Within HSE, boron-site phosphorus (P<sub>B</sub>) in titanium tantalum boride (Ti<sub>2</sub>TaB<sub>6</sub>) (space group P6/mmm) (1 out of 18) is found to have a substitution energy of 3.67 eV. Within GAM, In substituting for Al (next to 4 Al and 8 Ta) in Ta5Al3 (space group Cmmm) (1 in 12) is found to have a substitution energy of 1.15 eV. Within GGA-PBEsol, a (110)-oriented surface of Ta-W compound Ta<sub>5</sub>W (space group P4/mmm) (d<sub>slab</sub> = 4.6 Å) (remark: doubtful) is found to have a near-Fermi-level density of states (DOS, window half-width ≈ 0.2 eV) of 1.293 states/eV per atom. Fe substituting for Co (6-fold site) in Zr4Co7Ge6 (space group Im-3m) (1 in 14) was studied in HISS, where its near-Fermi-level density of states (DOS, window half-width ≈ 0.4 eV) equals 0.387 states/eV per atom. Within SevenNet-0 (machine-learned potential), aluminum-site mercury (Hg<sub>Al</sub>) in silver cadmium aluminum sulfide (AgCd<sub>2</sub>AlS<sub>4</sub>) (space group I-42m) (1 out of 4) is found to have a substitution energy of 3.27 eV. Within r2SCAN+D3(BJ), a (10-10)-oriented surface of rubidium gold chloride (Rb<sub>2</sub>AuCl) (space group R-3m) (d<sub>slab</sub> = 6.8 Å) is found to have an IP of 4.34 eV. Within HSE, the Mg-Ni-In compound Mg<sub>2</sub>Ni<sub>3</sub>In (space group P6<sub>3</sub>/mmc) is found to have a calculated band gap of 0.00 eV. Hf4Bi5Sb3 (space group Fmm2) was studied in HSE, where its volume equals 25.7 Å³ per atom. Within SCAN, niobium chromium tin germanide (NbCr<sub>6</sub>SnGe<sub>5</sub>) (space group P-6m2) is found to have a near-Fermi-level density of states (DOS, window half-width ≈ 0.4 eV) of 0.837 states/eV per atom. A (101)-oriented surface of Ni-Au-Ag compound NiAu<sub>4</sub>Ag (space group P4/mmm) (d<sub>slab</sub> = 11.1 Å) was studied in r2SCAN+rVV10, where its near-Fermi-level density of states (DOS, window half-width ≈ 0.2 eV) equals 0.628 states/eV per atom. Within PET-OMat-S (machine-learned potential), a neutral Sb-on-P antisite (site 1 of 3) in GaAlPSb (space group P3m1) (48-atom cell, from the pure elements) is found to have an E<sub>form</sub> of 0.55 eV. Palladium-site cadmium (Cd<sub>Pd</sub>) in Pd-Ag-Cu compound Pd<sub>4</sub>Ag<sub>3</sub>Cu (space group C2/m) (1 out of 16) was studied in r²SCAN, where its substitution energy equals -0.65 eV. Within PET-MAD-S 1.6 (machine-learned potential), CsCuF3 (space group I4/mcm) is found to have a frequency of the lowest Γ-point optical mode (negative values denote imaginary frequencies) of 74.64 cm^-1. A (110)-oriented surface of Zr-In-Al compound Zr<sub>2</sub>InAl (space group Pmmm) (d<sub>slab</sub> = 10.0 Å) was studied in SG4, where its surface energy per unit area equals 1.60 J/m². Within vdW-DF-cx, the Ba-Mg-Zn compound BaMg<sub>11</sub>Zn (space group P-1) is found to have a near-Fermi-level density of states (DOS, window half-width ≈ 0.4 eV) of 0.464 states/eV per atom. Within r2SCAN+D3(BJ), sulfur-site iodine (I<sub>S</sub>) (site 1 of 3) in wurtzite-stannite copper zinc germanium sulfide (1 out of 16) (remark: doubtful: it includes the strain energy of another functional's geometry) is found to have a substitution energy of 1.94 eV. Within HSE, Bi<sub>3</sub>As<sub>5</sub>Se<sub>12</sub> (space group Pm) is found to have a calculated band gap of 1.12 eV. Se substituting for P (7-fold site) in Sc2Ru12P7 (space group P-6) (1 in 14) was studied in HSEsol, where its near-Fermi-level density of states (DOS, window half-width ≈ 0.4 eV) equals 0.274 states/eV per atom. Within r2SCAN+rVV10, a (110)-oriented surface of Hf-Ru-Ni compound Hf<sub>5</sub>Ru<sub>4</sub>Ni (space group P4/mmm) (d<sub>slab</sub> = 9.0 Å) is found to have a near-Fermi-level density of states (DOS, window half-width ≈ 0.2 eV) of 0.679 states/eV per atom. A neutral Se vacancy (site 2 of 2) in WMo3S4Se2Te2 (space group P3m1) (36-atom cell) was studied in r2SCAN+D3(BJ), where its mean radial displacement of the defect's first coordination shell (positive outward) equals -0.023 angstrom and its maximum atomic displacement in the host lattice equals 0.054 angstrom. Within r²SCAN, the La-Pt-In compound La<sub>3</sub>Pt<sub>2</sub>In<sub>3</sub> (space group P-62m) is found to have a near-Fermi-level density of states (DOS, window half-width ≈ 0.2 eV) of 0.662 states/eV per atom. Cu substituting for Al in Ni5Al2Ge (space group C2/m) (1 in 8) was studied in r2SCAN+rVV10 (remark: doubtful: it includes the strain energy of another functional's geometry), where its substitution energy equals 0.78 eV. Within SG4, selenium-site sulfur (S<sub>Se</sub>) (3-fold site) in indium selenide (In<sub>3</sub>Se<sub>4</sub>) (space group R-3m) (1 out of 16) is found to have a near-Fermi-level density of states (DOS, window half-width ≈ 0.4 eV) of 0.182 states/eV per atom. A sheet of HfSn4S9Se (space group Cm) (1 layer) was studied in r2SCAN+D3(BJ)-ATM, where its heat of formation equals -0.74 eV/atom.